Computed values

At the rev-vdW-DF2 level, the band of the antisymmetric N-C stretch of CH3 bonded to N (mixed with the rock of CH3 bonded to N; the lower in wavenumber of 2 such; one mode per cell) at the reacting site after the step O-H* + SiMe2(NMe2)2 → O-SiMe(NMe2)2* + CH4 on OH-terminated α-cristobalite SiO₂(101) with 4.9 single Si-OH groups per nm² (slab model with a cell area of 1.6 nm²) (remark: not checked against measurements; the product may have lower forms) shows a per-cell infrared absorption intensity for light polarized normal to the surface of 0.5 km/mol.